DFT results

Compound & System & Theory & Remark & Result \\
\hline
the reaction CH2C(O)CHC(CH2)O* → CH2C(O)CHC(CH)O* + H* on Rh(111) precovered with 3.0 I per nm² & 1.01 nm² cell & optB88-vdW//rev-vdW-DF2 & not checked against measurements & ΔE$_{rxn}$ (species adsorbed separately) 0.47 eV \\
clean AlN(11-20) & reaction Si (adatom) + Al (top layer) → Si (top layer) + Al (adatom) (an adatom's exchange into the top layer), 1.07 nm² cell & rev-vdW-DF2//r2SCAN+rVV10 & not checked against measurements & ΔE$_{rxn}$ -0.38 eV \\